Calculated properties

compound, system, method, remark, mean nearest-neighbor distance of P [Å], displacement of P from the lattice site [Å], mean nearest-neighbor distance of the replaced atom in the undoped host [Å]
F-43m ZnTe containing 5.6×10²⁰ cm⁻³ of P_Te defects (3.12% of Te sites), "neutral impurity centers of point symmetry -43m, periodically repeated, lattice vectors from the r2SCAN+rVV10 pristine crystal", r2SCAN meta-GGA, not checked against measurements, 2.321, 0.00, 2.633